- Tl₂Ti₄(NO₄)(PO₄)₅ (space group C2): HSE06 calculated minimum direct band gap 3.97 eV, calculated energy gap including spin-orbit interaction 3.94 eV, ρ_calc 4.16 g/cm³, E_compound − E_competing phases 83 meV/atom
- Ca₂Pt₇AlP₃ (space group I4̄m2): r2SCAN magnetization M 0.0 μ_B/atom